Ag2HgSiSe3Te (Cm) by PET-OMat-S (machine-learned potential) -> E_f -0.22 eV/atom
Ni2RuSi5Ti (P3m1, #156) by DFT (r2SCAN) -> E_f -0.44 eV/atom
Ag2BiCs4P (Amm2, #38) by DFT (LDA) -> E_f -0.42 eV/atom
Fe2O9RuSr3 (P-3m1, #164) by DFT-PBEsol -> E_f -2.00 eV/atom
Br5ClTi2 (Amm2, #38) by DFT-PBEsol (remark: doubtful: it includes the strain energy of another functional's geometry) -> E_f -1.52 eV/atom
ZnGaSnSb3 (Imm2) by DFT-PBEsol -> E_f -0.02 eV/atom
CaGe2Rh3 (P6/mmm, #191) by rSCAN (remark: doubtful: it includes the strain energy of another functional's geometry) -> E_f -0.75 eV/atom
Co7Cu4Li (Pmm2, #25) by SevenNet-0 (machine-learned potential) -> E_f 0.09 eV/atom
Co5Hg (Cmmm, #65) by DFT (r2SCAN) -> E_f 0.23 eV/atom
LaIr3Ni2 (P6/mmm) by DFT-PBEsol -> E_f -0.40 eV/atom
BeCd3Se2Te2 (Pmm2, #25) by PET-MAD-S 1.6 (machine-learned potential) -> E_f -0.62 eV/atom
Mo2NbSe8W (Imm2, #44) by PET-MAD-S 1.6 (machine-learned potential) (remark: doubtful: it includes the strain energy of another functional's geometry) -> E_f -0.77 eV/atom
NbRe2S2Se4 (P3m1, #156) by rev-vdW-DF2 -> E_f -0.48 eV/atom
InSSc2 (R-3m, #166) by DFT (r2SCAN) -> E_f -1.35 eV/atom
Au2O (Imma) by SCAN (remark: doubtful: it includes the strain energy of another functional's geometry) -> E_f 0.25 eV/atom
C2Si2Ta3Ti (P3m1, #156) by rev-vdW-DF2 (remark: doubtful: it includes the strain energy of another functional's geometry) -> E_f -0.68 eV/atom